{"compound": "(010) orthorhombic TiTaW₂ surface", "space_group": "Imm2, #44", "system": "4.5 Å slab", "method": "DFT (r2SCAN)", "surface energy [J m⁻²]": 2.81}
{"compound": "TiNiCu2", "space_group": "P4/nmm", "method": "DFT-PBEsol", "remark": "without LO-TO splitting", "highest-frequency Γ mode without LO–TO splitting [cm^-1]": 291}
{"compound": "(11-20) rhombohedral InGa₃BP₅ surface", "space_group": "R3m, #160", "system": "3.8 Å slab", "method": "HISS", "E_vac − E_CBM [eV]": 3.61}
{"compound": "(100) orthorhombic TaFeSi surface", "space_group": "Pnma, #62", "system": "6.1 Å slab", "method": "r2SCAN+rVV10", "remark": "doubtful: it includes the strain energy of another functional's geometry", "surface energy [J m⁻²]": 3.35}